Simulation summary

Cu (space group Fm-3m) was studied in PBE+D3(BJ), where its near-Fermi-level density of states (DOS, window half-width ≈ 0.2 eV) equals 0.296 states/eV per atom and its mean magnitude of the group velocity on the Fermi surface equals 11.02 10⁵ m/s.
The (010) surface of orthorhombic tantalum niobium nitride (Ta2NbN3) (space group No. 44) (9.0 Å film) was studied in r2SCAN, where its near-Fermi-level density of states (DOS, window half-width ≈ 0.2 eV) equals 0.432 states/eV per atom.